compound & space group & system & theory & remark & result \\
\hline
Ta4N5 & I4/m & Au on Ta's site, rich limits set by the pure elements or spontaneous vacancies, ignoring other compounds & DFT (r2SCAN) & not checked against measurements & Au impurity formation energy in the Ta-rich limit, referenced to bulk Au 6.16 eV; Au impurity formation energy in the N-rich limit, referenced to bulk Au 4.20 eV \\
gas-phase oxidative addition NbCp(CO)3 + CH3OH → NbH(CH3O)Cp(CO)3 & - & - & transition-state theory with Eckart tunneling on PW6B95-D3(BJ)//ωB97X-D3(BJ) & the same calculation in ωB97M-V missed its lab check on rates; may be far slower at low pressure & log10 k at 100 °C (high-pressure limit, k in cm³ molecule⁻¹ s⁻¹) -20.1; log10 k at 200 °C (high-pressure limit, k in cm³ molecule⁻¹ s⁻¹) -19.0; log10 k at 300 °C (high-pressure limit, k in cm³ molecule⁻¹ s⁻¹) -18.3; log10 k at 400 °C (high-pressure limit, k in cm³ molecule⁻¹ s⁻¹) -17.7 \\
Al3Os2 & I4/mmm & unsupported (110) film with a thickness of 1.76 nm, made, 8-atomic-layer film with current flowing along [1-10] at 300 K & PBEsol on rescaled r2SCAN geometries & not checked against measurements & ballistic Landauer conductance per unit width at μ − EF = -0.2 eV 14.1 G₀/nm; ballistic Landauer conductance per unit width at μ − EF = -0.1 eV 14.5 G₀/nm; ballistic Landauer conductance per unit width at μ − EF = +0.1 eV 9.43 G₀/nm; ballistic Landauer conductance per unit width at μ − EF = +0.2 eV 8.01 G₀/nm \\
vacant O site near the interface of orthorhombic-phase HfO2(100) on amorphous SiO2 & - & 1.8 Å into the orthorhombic HfO2 from interface 2, at a site bonded to 3 Hf, Fermi level at the VBM of orthorhombic HfO2, against O2 molecules & hybrid DFT (HSE06) & one site in one model; not converged with the cell's size; not checked against measurements & E^f (q = +2) -1.35 eV; E^f (q = +1) 2.57 eV; E^f (q = 0) 6.61 eV; E^f (q = -1) 11.81 eV \\
5-coordinated surface site of CrF3 (01-12) & - & reaction Cr(acac)2* + F* + Hacac(g) → Cr(acac)3* + HF(g) at a top Cr atom (originally bonded to 5 F), 1.27 nm² supercell & rev-vdW-DF2//r2SCAN+rVV10 & not checked against measurements; a state may be metastable; crowded by its periodic images; its electronic state is in doubt & energy of reaction for ligand uptake 1.64 eV \\
bare MgO (100) substrate & - & F atom (bonded to C, and to Mg of the surface; F-C 1.44 Å, F-surface Mg 2.22 Å; one of 2 alike) of intact adsorbed hexafluorobutadiene, at a coverage of 0.71/nm² & HSE06 ΔSCF on r2SCAN+rVV10 geometries & not checked against measurements; at best metastable, as a reacted form is lower & F 1s CLS relative to the F atom bonded to C in gas-phase C4F6, d(F–C) 1.31 Å -3.80 eV \\
(0001)-oriented α-Al2O3 with a hydroxylated surface (15.3 bridging OH sites/nm²) & - & band of the O-H stretch of weakly hydrogen-bonded OH bonded to two Al (mixed with the O-H stretch of hydrogen-bonded OH bonded to two Al; one mode per cell) at the reacting site after the step O-H* + SiH2Cl2 → O-SiH2Cl* + HCl, 1.4 nm² surface cell & DFT-PBEsol & the product may have lower forms & average length of the bonds undergoing the stretching vibration 0.973 angstrom \\
amorphous Si2N2O with NH2, OH and NH surface densities of 1.7, 3.4 and 3.4 nm⁻², respectively & - & etch step (*NH)(*O)Si(OH)2 + H2O(g) → (*NH)Si(OH)3 + *OH (H2O breaking the Si-O back bond; once the site has reacted with 1 H2O), Si center with bond distances of 1.62, 1.63 and 1.66 Å to O and 1.71 Å to N before reaction, 1.66 Å bond cleaved, 1.18 nm² simulation cell & transition-state theory on RPBE//r2SCAN+rVV10 & r2SCAN+rVV10 missed its lab check on barriers; its edge-sharing tetrahedra may be unusually reactive; one patch of a glass that a learned potential made; one site of one small amorphous model; the surface is metastable, as it has a lower form & log10(r/s⁻¹) for barrier crossing per vacant site from the gas at 1 Torr and 250 °C -15.7; log10(r/s⁻¹) for barrier crossing per vacant site from the gas at 1 Torr and 600 °C -8.6; log base 10 of the per-second reaction rate constant of the adsorbed species at 25 °C -24.9; log base 10 of the per-second reaction rate constant of the adsorbed species at 250 °C -9.0; log base 10 of the per-second reaction rate constant of the adsorbed species at 600 °C -0.5 \\
Si(111) with H beyond one per top Si atom, the excess being 6.9 per nm² & - & recoil ejection of H from the surface, T = 0 K, cell area A = 1.15 nm², outward recoil ⊥ surface, outermost H bound to 1 surface Si & r2SCAN+rVV10 on r2SCAN geometries & the same calculation in r2SCAN missed its lab check on differences between elements' cohesive energies & E_removal (neutral H to infinite separation, unrelaxed) 3.83 eV \\
Os & P63/mmc & C trapped at a vacancy, C next to 5 Os & DFT (r2SCAN) & not checked against measurements & vacancy trapping energy of interstitial carbon neglecting zero-point energy (positive when trapping is favorable) 1.84 eV; Eb of interstitial C to the vacancy (with ZPE, Eb > 0 for attraction) 1.85 eV \\
Ti in place of Ni at the NiAl(110)/AlN(000-1) (wurtzite, N-terminated) coincidence interface & - & solute coverage 1 atom per 0.93 nm², 8:11 coincidence cell, 12.4° rotation, AlN strained 3.7% and -2.7% & RPBE & the same calculation in r2SCAN missed its lab check; an idealized interface, with no sites tried inside the AlN; the conductor would break within itself first & Rice-Wang embrittlement energy per solute atom, signed negative for embrittlers and positive for cohesion enhancers, solute ending up on the NiAl fracture surface -0.46 eV \\
InF3(01-12) & - & ligand transfer F* + BCl3 → Cl* + BFCl2, which hands Cl to a top In atom (originally bonded to 6 F; already with 2 Cl in place of as many F), 1.17 nm² cell & HSE06-D3(BJ)//r2SCAN+rVV10 & r2SCAN+rVV10 missed its lab check on barriers; the saddle may be that of another motion & intrinsic activation energy (relative to the adsorbed reactant) 0.91 eV; transition-state energy relative to the separated reactants -0.39 eV; reverse barrier (from the adsorbed state) 1.16 eV \\